Calculated properties

Q: What does HSE give for trigonal In₂AuPd (space group P3̄m1)?
A: The mean atomic volume is 21.4 Å^3/atom.

Task: estimate the r²SCAN result for K2NaI3 (space group Immm).
Answer: mean atomic volume 41.0 Å^3/atom

Task: estimate the BEEF-vdW result for Zr2C (space group P-3m1) (remark: without LO-TO splitting).
Answer: highest optical phonon frequency at Γ 532 cm-1

Task: estimate the DFT-LDA result for tetragonal AlB₂N₂P (space group I4̄m2).
Answer: direction-averaged hole mass m_h (harmonic mean) 0.370 m0

Task: estimate the HISS result for cubic Hg₃BeS₄ (space group P4̄3m).
Answer: calculated E_g^dir 1.910 eV

Task: estimate the GGA-PBEsol result for MoTiSiGe3 (space group C2).
Answer: near-Fermi-level density of states (DOS, window half-width ≈ 0.4 eV) 0.461 states/eV per atom and highest phonon frequency at q = 0 for the cell used in the calculation 350.7 cm-1

Task: estimate the r2SCAN+D3(BJ) result for Hf3Te2SH3Br3 (space group Cm) (remark: doubtful).
Answer: m_e* 0.62 m0

Task: estimate the r²SCAN result for Sc3RhZn2 (space group P4/mmm).
Answer: a-axis lattice constant 3.279 Å, cell parameter along the c axis 9.949 Å, mass density 5.722 g/cc, mean nearest-neighbor separation 2.831 Å and mean Sc–neighbor distance (8 nearest neighbors) 2.851 Å

Task: estimate the CHGNet 0.3.0 (machine-learned potential) result for monoclinic Pd₈Pt₂NbTa (space group C2/m) (ε_[100] = +1.5%, uniaxial) (remark: without LO-TO splitting).
Answer: highest optical phonon frequency at Γ 146 cm-1

Q: What does r2SCAN+rVV10 give for tetragonal Al₂BeTe₄ (space group I4̄) (remark: doubtful)?
A: The m_e* is 1.67 m0.

Q: What does optB86b-vdW give for Hf2NiAl (space group Pmm2)?
A: The calculated bandgap energy is 0.00 eV.

Q: What does r²SCAN give for K2SnGeTe4 (space group Fmm2) (remark: doubtful)?
A: The direction-averaged hole mass m_h (harmonic mean) is 1.044 m0.

Task: estimate the r2SCAN+rVV10 result for tetragonal NiCrBaAs₂ (space group I4̄m2) (remark: doubtful).
Answer: magnetic moment 0.40 Bohr magnetons per atom

Q: What does HSE give for trigonal Zn₃CdSe₃Te (space group P3m1)?
A: The m_e* is 0.12 m0.

Task: estimate the GGA-PBEsol result for tetragonal Ga₂ZrMg (space group P4/mmm).
Answer: heat of formation -0.48 eV atom⁻¹

Q: What does r²SCAN give for rhombohedral HgSnSbBi (space group R3m)?
A: The mass density is 7.271 g/cc, the mean nearest-neighbor separation is 2.864 Å, the a-axis lattice constant is 4.729 Å, the cell parameter along the c axis is 23.00 Å and the mean bond length between the Hg site and its 4 nearest neighbours is 2.841 Å.

Q: What does GGA-PBEsol give for orthorhombic VCs₃O₂S₂ (space group Imm2)?
A: The calculated E_g^dir is 2.354 eV.

Q: What does r²SCAN give for monoclinic BiAg₅F₈ (space group C2/m) (remark: doubtful)?
A: The direction-averaged hole mass m_h (harmonic mean) is 4.532 m0.

Q: What does GGA-PBEsol give for BAlN2 (space group R3m)?
A: The elastic stiffness constant C33 is 685.4 GPa, the elastic stiffness constant C44 is 116.2 GPa, the isotropic Poisson ratio (VRH) is 0.262, the calculated Vickers hardness (empirical relation) is 21.85 GPa, the longitudinal wave speed c_L in a polycrystal is 11.58 km s⁻¹ and the polycrystalline shear wave velocity is 6.574 km s⁻¹.

Q: What does r²SCAN give for NaInBr4 (space group I-4)?
A: The m_e* is 0.68 m0.

Task: estimate the r²SCAN result for trigonal W₂NaK₃O₈ (space group P3̄m1).
Answer: ε_∞ (isotropic average) 2.586, long-wavelength index of refraction (isotropic average) 1.608 and Δn (n_e − n_o) 0.031

Q: What does B1WC give for monoclinic Sn₂Mg₂Se₃Te (space group Cm) (at the lattice parameters of Mg₂Pb₂Se₃Te)?
A: The calculated E_g^dir is 1.312 eV.

Q: What does r²SCAN give for tetragonal Rh₄TiAg₃ (space group P4/mmm)?
A: The heat of formation is -0.02 eV atom⁻¹.

Task: estimate the HSE result for trigonal Sn₂Ba (space group P3̄m1).
Answer: lowest zone-center optical phonon frequency (negative if imaginary) 85.22 cm-1